DFT results

1. Hg3Zn3SeTe5 (P3m1): MACE-MPA-0+D3(BJ) (machine-learned potential) elastic stiffness coefficient c44 12.93 GPa, Poisson's ratio (Hill) 0.355, vL (polycrystal) 3.133 km s⁻¹, vt (polycrystal) 1.486 km s⁻¹, Debye temperature from elastic constants 158.7 K